Task: estimate the GGA-PBEsol result for Rb5AgTe3 (P-62m) (at 1 GPa).
Answer: mean electron effective mass 0.24 m_e

Task: estimate the GGA-PBEsol result for ZnCdMg4O6 (P-3m1, trigonal) (-2% uniaxial strain along [11-20]).
Answer: mean electron effective mass 0.38 m_e

Q: What does GGA-PBE give for a two-dimensional crystal of GaIn3Te2Se2 (+2% uniaxial strain in its plane, at right angles to a shortest lattice vector)?
A: The mean electron effective mass is 0.18 m_e.

Q: What does RPBE give for AlSb (F-43m, cubic) (+2.4% biaxial strain in the (111) plane)?
A: The mean electron effective mass is 0.17 m_e.
In experiments on unstrained AlSb (F-43m), the electron mass is 0.3 m_e (approximate).

Q: What does LDA give for Si5GeN8 (Pm, monoclinic) (+1.2% uniaxial strain along [010])?
A: The mean electron effective mass is 0.50 m_e.

Q: What does LDA give for Os2P2NF (Pc, monoclinic) (remark: doubtful: the gap is so narrow that the bands may be inverted)?
A: The mean electron effective mass is 0.95 m_e.

Task: estimate the GGA-PBEsol result for 24R-SiC (+2% biaxial strain in the (0001) plane).
Answer: mean electron effective mass 0.42 m_e
In the lab, unstrained SiC (α, P63mc) shows an electron mass of 0.6 m_e (averaged effective mass).

Q: What does r2SCAN+rVV10 give for Sn4ZrS8Se2 (P3m1, trigonal) (+0.5% biaxial strain in the (0001) plane)?
A: The mean electron effective mass is 0.60 m_e.

Q: What does GGA-PBEsol give for melilite-type CdBa2Ge2O7 (on the lattice of Ba2ZnGe2O7)?
A: The mean electron effective mass is 0.38 m_e.

Task: estimate the r²SCAN result for AlInO3 (R-3c, rhombohedral).
Answer: mean electron effective mass 0.29 m_e

Q: What does PBEsol+D3 give for Al2Ga2NP3 (Pm, monoclinic)?
A: The mean electron effective mass is 0.18 m_e.

Task: estimate the LDA result for PF4Br (P4/nmm, tetragonal).
Answer: mean electron effective mass 0.56 m_e

Q: What does r²SCAN give for Pb3Hf2SnO9 (Cm) (remark: doubtful)?
A: The mean electron effective mass is 0.36 m_e.

Q: What does GGA-PBEsol give for LaLuAl2O6 (I-42m) (+1% uniaxial strain along [110])?
A: The mean electron effective mass is 0.73 m_e.

Task: estimate the GFN1-xTB (tight binding) result for HfSi3C4 (P3m1) (remark: doubtful).
Answer: mean electron effective mass 2.80 m_e

Q: What does r2SCAN+D3(BJ) give for GaInS2 (R3m, rhombohedral)?
A: The mean electron effective mass is 0.19 m_e.